When the (011) surface of ReCoB (Pnma) (no spin) is calculated with DFT (r2SCAN), the γ_surf is 3.4 J/m².
We ran DFT (r2SCAN) on the (010) surface of SrScTi₃SiN₃ (Cmcm) and found that its γ_surf is 0.3 J/m².
When the (110) surface of Ca₂Bi₂O₇ (Imma) is calculated with DFT (r2SCAN) (remark: may be polar), the γ_surf is 1.0 J/m².
We ran r²SCAN+rVV10 on the (110) surface of Sr2NbO4 (I4/mmm) and found that its γ_surf is 1.2 J/m².
We ran DFT (r2SCAN) on the (001) surface of CaLuSi₂ (P2₁/m) and found that its γ_surf is 1.0 J/m².
When the (112̄0) surface of Lu₃As₅O₁₂ (R3) is calculated with DFT (r2SCAN) (remark: may be polar), the γ_surf is 0.8 J/m².
When the (101̄0) surface of MnRu₃ (P6₃/mmc) is calculated with DFT (r2SCAN), the γ_surf is 2.7 J/m².
We ran DFT (r2SCAN) on the (001) surface of Be₁₁Al₂Si₁₁P₂₄ (P1) (remark: may be polar) and found that its γ_surf is 1.2 J/m².
We ran r²SCAN+rVV10 on the (001) surface of thallium tungstate (Tl₂WO₄) (P2₁2₁2₁) and found that its γ_surf is 0.3 J/m².
When the (211) surface of Cu₁₇AlP₉ (I4̄m2) is calculated with DFT (r2SCAN), the γ_surf is 0.8 J/m².
We ran DFT (r2SCAN) on the (100) surface of CuHg₂InS₄ (Pmn2₁) and found that its γ_surf is 0.3 J/m².
When the (310) surface of calcium hafnate (CaHfO₃) (Im3̄) is calculated with DFT (r2SCAN), the γ_surf is 1.5 J/m².